DFT results

Crystal; Space group; Case; Functional; Remark; Result
4H-SiC; -; complex of a germanium-on-silicon substitution and the carbon vacancy, energetically preferred configuration in each charge state; HSE06; not checked against measurements; "lowest eigenvalue of the elastic dipole tensor in charge state 0 (positive for lattice expansion) -9.6 eV; intermediate eigenvalue of the elastic dipole tensor in charge state 0 (positive for lattice expansion) -5.7 eV; largest eigenvalue of the defect force-dipole tensor at charge 0 (positive when the defect expands the lattice) 16.8 eV"
alpha-cristobalite SiO2 (101) surface carrying 4.9 × 10¹⁴ single silanols/cm²; -; band of the antisymmetric Hf-O stretch of OH bonded to Hf (one mode per cell) at the reacting site before the step Hf-O-H* + Hf(NMe2)4 → Hf-O-Hf(NMe2)3* + HNMe2 (earlier: HfCl4 binds at O-H and loses Cl as HCl, then H2O replaces the grafted group's Cl with OH, releasing HCl (three times)), cell area 1.6 nm²; r2SCAN+rVV10; "such values missed their lab check in r2SCAN+rVV10; less sure, as it couples to atoms that were held"; "ν̃_harm 552 cm⁻¹; harmonic frequency with H replaced by D 535 cm⁻¹"
Au(001)/P4mm-PbZr0.5Ti0.5O3(001)/Au(001) junction in short circuit; -; 17 cation planes thick, ending in PbO, ordered alloy, fcc Au strained to fit the film, abrupt single-domain model, planes counted from the interface that the polarization points away from; r2SCAN+rVV10; not checked against measurements; "average cation charge from Bader analysis in cation layer 1 1.40 e; average cation charge from Bader analysis in cation layer 2 2.47 e; average cation charge from Bader analysis in cation layer 3 1.40 e; average cation charge from Bader analysis in cation layer 4 2.47 e; average cation charge from Bader analysis in cation layer 5 1.40 e; average cation charge from Bader analysis in cation layer 6 2.47 e"
reaction NiCp2* → Ni(cyclo[CCHCHCHCH])(Cp)* + H* on Al-terminated Ni2Al3(10-11); -; -; RPBE//rev-vdW-DF2; this method puts whole depositions too far uphill; reaction energy relative to isolated adsorbed species, without coadsorbate interactions -1.80 eV
NbC; Fm-3m; interstitial Cl, Cl takes a site of C and pushes that atom out, under 1 bar each of HCl and H2, if no compound forms; PBEsol on rescaled r2SCAN geometries; "not checked against measurements; the defect's cell may have distorted, which slightly raises its energy; the small cell strains the interstitial, raising its energy"; "log₁₀ solubility of Cl (Cl/host atomic ratio) at 100 °C -106.5; log₁₀ solubility of Cl (Cl/host atomic ratio) at 400 °C -60.8; log₁₀ solubility of Cl (Cl/host atomic ratio) at 800 °C -39.5"
adsorbate-free Ta(110); -; "C atom (in C2H5; bonded to 2 H and C, and to 3 Ta of the surface) of reacted GaEt3 (split into C2H5Ga (on Ta), C2H5 (on Ta), C2H4 (on Ta) and H (on Ta)), surface coverage 0.81 nm⁻²"; r2SCAN ΔSCF on r2SCAN+rVV10 geometries; "its lab check passed, but had no case like this; other products may be lower"; C 1s core-level binding energy relative to EF (calibrated against one experimental peak) 284.71 eV
zirconium silicide (ZrSi2); Cmcm; C49 structure, axes c < a < b, in shear on (010) along [001], other stresses relaxed; r²SCAN; -; initial shear modulus 110 GPa
fivefold-coordinated site on GaF3(01-12); -; "ligand transfer F* + BCl3 → Cl* + BFCl2, which hands Cl to a top Ga atom (originally bonded to 5 F; already with 2 Cl in place of as many F), 2.01 nm² surface cell"; rev-vdW-DF2//r2SCAN+rVV10; "r2SCAN+rVV10 missed its lab check on barriers; a higher saddle may lie on the way; other bonds change too; the saddle covers only part of the step"; reverse reaction barrier with the products still adsorbed 1.49 eV
isolated slab with 8 metal-atom layers built from bulk ferroelectric Pca21 HfO2 in the (101) orientation; -; polar axis along c, under +1.5% biaxial strain, 1 OH⁻ adsorbed on the positive surface and 1 H⁺ on the negative surface per 37 Å² cell; r2SCAN+rVV10; "not checked against measurements; the bare film is only metastable; sensitive to the arrangement of H"; change in ionization potential relative to the bare film (from the bulk VBM, averaged over both surfaces) 0.21 eV
gallium zinc oxide (amorphous, 2 Ga per 1 Zn); -; "O atom (bonded to 3 Ga; 2.47 Å from the defect) at an O vacancy (charge 0; the missing O was bonded to 2 Ga and 2 Zn; nearest metals Zn at 1.6 Å, Zn at 1.6 Å, Ga at 1.9 Å, Ga at 2.5 Å and Ga at 3.5 Å)"; r²SCAN; "not checked against measurements; a learned potential made the glass; with the core hole its sign may differ"; "O 1s BE shift (initial state only) vs. mean O BE of the defect-free film -0.38 eV; O 1s BE shift (initial state only, same atom, defective minus pristine) 0.24 eV"
H-passivated Si(111) surface with one H bonded to each top-layer Si; -; "band of the C-C stretch of CH3 bonded to C (mixed with the rock of CH3 bonded to C; the higher in wavenumber of 2 such; 3 modes per cell) at the reacting site after the step Si-H* + Hf(NEtMe)4 → Si-Hf(NEtMe)3* + HNEtMe, cell area 1.2 nm²"; PBEsol; "not checked against measurements; the product may have lower forms"; surface-normal component of the infrared intensity per cell 1.2 km/mol
H-terminated Ge(110) (one H per top Ge) with 8.8 O per nm² adsorbed; -; removal of one surface atom as GeO(g), 1.36 nm² surface cell; r2SCAN+rVV10; "not checked against measurements; an upper bound"; energy cost of removal at the easiest site found, with any ligands abstracted from the surface 4.34 eV
t-Hf0.5Zr0.5O2 (101) slab in vacuum (P42/nmc, 3 cation layers); -; indexed using lattice parameters 3.6, 3.6 and 5.2 Å, Hf planes alternating with Zr planes, 4 exchange(s) of type O → 2 F per 45 Å² on each of the two surfaces; one-shot HSE06 on r2SCAN+rVV10 orbitals and geometries; "not checked against measurements; the bare film is only metastable; it may have no barrier to the lower form; only metastable"; "ΔE per O → 2 F exchange vs. the bare slab (HF in, H2O out, negative if favorable) -1.250 eV; change in ionization potential relative to the bare film (from the bulk VBM, averaged over both surfaces) 2.78 eV"
aqueous cleavage of the Si-O bond of Si-OH at a corner of the cage Si4O6, whose other corners bear H (a cluster model of SiO2) by F⁻; -; associative alternative to the lowest reaction path identified, at 1 M etchant with 3 more explicit waters; r2SCAN-D4/SMD//B3LYP-D4; this method missed its lab check; activation free energy at 25 °C (largest rise from the reactants or any earlier minimum) 109.2 kJ/mol
adsorbate-free W(110); -; "band of the bend of CH bonded to two C and W (the 5th highest in wavenumber of 7 such; one mode per cell) at the reacting site after the step aniline → NHPh* + H* (aniline dissociates at a bond to H), cell area 1.1 nm²"; r2SCAN+rVV10; "such values missed their lab check in r2SCAN+rVV10; the product may have lower forms"; ν̃_harm 822 cm⁻¹
amorphous Si40O40N18C10H14 cell representing SiOCN with 11 at.% H; -; reaction Si-C + H2S → Si-SH + H-C of one molecule with one Si-C bond, at one 1.88 Å bond picked as typical, with the attacked Si bonded to 2 O, 1 N and 1 C, and the leaving C to 4 Si at angles of 105°, 111° and 122° to the bond, at the transition state; r2SCAN+rVV10; the glass is a bond-switching model; "q_Bader(attacked Si) 2.99 e; partial charge (Bader) on the leaving C -2.37 e; Bader charge on the S atom of the molecule -0.47 e; partial charge (Bader) on the transferred H 0.18 e"